{"formula": "orthorhombic C2 Ge6 Pb1 Si7", "sg": "Imm2, orthorhombic", "case": "[001] axis strained uniaxially by +0.8%", "xc": "LDA", "density of electronic states g(E) within roughly 0.4 eV on either side of the Fermi level [states/eV per atom]": 0.217}
{"formula": "monoclinic Cs2 Mg1 S1 Te2 Zn1", "sg": "Cm, monoclinic", "xc": "r2SCAN", "hole effective mass m_h* harmonically averaged over directions [m_0]": 0.689}
{"formula": "tetragonal Al3 As1 P2", "sg": "P-4m2, tetragonal", "case": "P = 3 GPa", "xc": "r2SCAN", "lowest Γ-point phonon frequency excluding acoustic modes (imaginary reported as negative) [cm⁻¹]": 81.38, "directionally averaged lattice thermal conductivity κ_L at 300 K [W/(m K)]": 49.78, "phonon thermal conductivity perpendicular to the c-axis at 300 K [W/(m K)]": 58.60, "c-axis lattice thermal conductivity at 300 K [W/(m K)]": 32.14, "average lattice thermal conductivity of the isotopically pure crystal at 300 K [W/(m K)]": 49.78}
{"formula": "As2ZrO5", "sg": "Cmc21", "xc": "SevenNet-0 (machine-learned potential)", "lowest Γ-point phonon frequency excluding acoustic modes (imaginary reported as negative) [cm⁻¹]": 32.29}